Calculated properties

| Formula | Case | Functional | Remark | Result |
|---|---|---|---|---|
| dried non-crystalline SiO2 featuring exposed, strained Si sites and free OH groups at an areal density of 1.4 nm⁻² | reaction Mo(CO)6 → Mo(CO)5* + CO, 1.45 nm² cell | r2SCAN+rVV10 | this method missed its lab check on barriers; one patch of a glass that a learned potential made; the slab has a lower form | ΔE‡ (from the adsorbed state) 1.31 eV; saddle-point energy relative to the isolated reactants 0.64 eV |
| amorphous Ta2O5 with 4.7 OH per nm² | reaction O-Hf(NEtMe)3* + H2O → O-Hf(NEtMe)2(OH)* + HNEtMe (co-reactant's ligand exchange; following O-H* + Hf(NEtMe)4 → O-Hf(NEtMe)3* + HNEtMe; the grafted Hf is bonded to one O and one OH of the surface), 1.27 nm² cell | transition-state theory on HSE06-D3(BJ)//r2SCAN+rVV10 | r2SCAN+rVV10 missed its lab check on barriers; a barrierless path may exist; a higher saddle may lie on the way; one patch of a glass that a learned potential made | log10 of the rate coefficient in s⁻¹ for crossing the barrier out of the adsorbed state at 300 °C 5.7; log10 of the rate coefficient in s⁻¹ for crossing the barrier out of the adsorbed state at 400 °C 6.7 |
| single Sb atom on defective monolayer h-BN (free-standing, single N vacancy) | where it lands from below | r2SCAN+rVV10 | - | Bader charge of Sb 0.16 e; Hirshfeld spin population of Sb, N↑ − N↓ 0.00 μB; total spin moment M_tot 0 μB; minimum Sb–B distance 2.22 Å |
| Si(111) with one H on each top Si atom | etch step (*Si)GeBr3 + Br(g) → *Si• + GeBr4(g) (Br• breaking the last Ge-Si back bond, from the Ge side), 1.15 nm² cell | r2SCAN+rVV10 | not checked against measurements | desorption energy of the volatile product 0.37 eV |